1. ZnGeBr6 [R3, rhombohedral]: PET-MAD-S 1.6+D3(BJ) (machine-learned potential) (remark: without LO-TO splitting) highest zone-center phonon 246 cm-1
2. TaNbMo3 [R3m, rhombohedral]: PBE (remark: without LO-TO splitting) highest zone-center phonon 237 cm-1